formula  space group  system  theory  remark  result  observed
ordered In0.25Ga0.75P0.5As0.5  R3m, #160  at 8 GPa  HSE06 hybrid DFT  doubtful: the cell isn't fully relaxed  average volume per atom 21.0 Å^3/atom  -
ZrS2  P63/mmc  -  HSE06+D3(BJ)  -  calculated band-gap energy 0.75 eV  ZrS2 (phase not stated): band gap 1.68 eV (indirect)
Ge2S5  C2/m, #12  -  mTASK  -  calculated direct band gap 2.354 eV  -
Cu2HgGeSeTe3  Cm  -  r2SCAN meta-GGA  -  shortest Hg–neighbor distance in the first coordination shell 2.760 Å; distance from mercury to the furthest atom in its first coordination sphere 2.847 Å  -
ordered Hf0.25Zr0.75S0.25Te1.75  P3m1, #156  +0.8% equibiaxial strain in (0001)  HSE06+D3(BJ)  -  electronic DOS in a window of about ±0.4 eV centered on the Fermi energy 0.145 states/eV per atom  -
MnCuO2  P-1, #2  under uniaxial strain of +1% in the [100] direction  DFT (PBEsol)  -  calculated band-gap energy 0.36 eV  -
stannite Cu2CdSnS4  I-42m  -1% uniaxial strain along [100]  DFT (PBEsol)  -  average volume per atom 20.7 Å^3/atom  -
Ti3HfC3Si  R3m, #160  -  DFT (PBEsol)  -  heat of formation -0.88 eV/atom  -